Computed values

Y on Hf's site near the interface of monoclinic HfO2(001) on amorphous SiO2 (in monoclinic HfO2, 0.9 Å from interface 2, at a 7-O coordinated site) was studied in DFT (r2SCAN) (remark: one site in one model; a metastable level in HSE06; the same calculation in HSE06 missed its lab check), where its (+1/0) charge transition level above the VBM of monoclinic HfO2 equals 0.55 eV and its (0/-1) charge transition level above the VBM of monoclinic HfO2 equals 0.81 eV.